| compound | symmetry | method | result |
|---|---|---|---|
| tetragonal YPd9In2 | P4/mmm | r²SCAN | average Bader volume per Y atom 13.1 Å^3; average Bader volume per Pd atom 17.1 Å^3; average Bader volume per In atom 14.7 Å^3 |
| orthorhombic Ba4Cu3Ga | Pmm2 | r²SCAN | average Bader volume per Ba atom 33.8 Å^3; average Bader volume per Cu atom 30.0 Å^3; average Bader volume per Ga atom 34.4 Å^3 |
| tetragonal Ba2Ag3AuGa4 | P-4m2 | r²SCAN | average Bader volume per Ba atom 26.5 Å^3; average Bader volume per Ag atom 24.3 Å^3; average Bader volume per Au atom 26.9 Å^3; average Bader volume per Ga atom 20.3 Å^3 |
| orthorhombic Zr8Co3Au | C222 | r²SCAN | average Bader volume per Zr atom 18.3 Å^3; average Bader volume per Co atom 19.4 Å^3; average Bader volume per Au atom 25.5 Å^3 |
| Mn6FeSnN2 | P4/mmm | r²SCAN | average Bader volume per Mn atom 11.8 Å^3; average Bader volume per Fe atom 15.7 Å^3; average Bader volume per Sn atom 22.8 Å^3; average Bader volume per N atom 9.9 Å^3 |
| monoclinic NpO2(SO4) | P21/c | r2SCAN+U | average Bader volume per Np atom 14.5 Å^3; average Bader volume per S atom 3.5 Å^3; average Bader volume per O atom 16.4 Å^3 |
| trigonal Rb3NaW2O8 | P-3m1 | r²SCAN | average Bader volume per Rb atom 25.4 Å^3; average Bader volume per Na atom 8.7 Å^3; average Bader volume per W atom 11.6 Å^3; average Bader volume per O atom 18.8 Å^3 |
| orthorhombic Sr2PtAs3 | Fmmm | r2SCAN+rVV10 | average Bader volume per Sr atom 19.0 Å^3; average Bader volume per Pt atom 28.2 Å^3; average Bader volume per As atom 26.9 Å^3 |
| orthorhombic Ag3Ga2Al | Pmmn | r²SCAN | average Bader volume per Ag atom 18.4 Å^3; average Bader volume per Ga atom 16.5 Å^3; average Bader volume per Al atom 12.1 Å^3 |
| Ta5VC6 | C2/m | r²SCAN | average Bader volume per Ta atom 10.5 Å^3; average Bader volume per V atom 8.3 Å^3; average Bader volume per C atom 11.6 Å^3 |
| Cr3Rh3Ir2 | Immm | r²SCAN | average Bader volume per Cr atom 10.0 Å^3; average Bader volume per Rh atom 15.9 Å^3; average Bader volume per Ir atom 16.0 Å^3 |
| monoclinic Bi2(SeO3)2(SeO4) | C2/c | r²SCAN | average Bader volume per Bi atom 18.1 Å^3; average Bader volume per Se atom 13.0 Å^3; average Bader volume per O atom 15.0 Å^3 |
| tetragonal Sc5Pd2Pt | I4/mcm | r²SCAN | average Bader volume per Sc atom 12.9 Å^3; average Bader volume per Pd atom 28.1 Å^3; average Bader volume per Pt atom 39.4 Å^3 |
| Bi3ScO6 | R-3 | r²SCAN | average Bader volume per Bi atom 20.0 Å^3; average Bader volume per Sc atom 8.4 Å^3; average Bader volume per O atom 15.3 Å^3 |
| cubic V6AuGa | Pm-3 | r²SCAN | average Bader volume per V atom 12.2 Å^3; average Bader volume per Au atom 22.5 Å^3; average Bader volume per Ga atom 18.1 Å^3 |
| monoclinic AgScSi2O6 | C2/c | r²SCAN | average Bader volume per Ag atom 17.8 Å^3; average Bader volume per Sc atom 8.3 Å^3; average Bader volume per Si atom 2.8 Å^3; average Bader volume per O atom 14.2 Å^3 |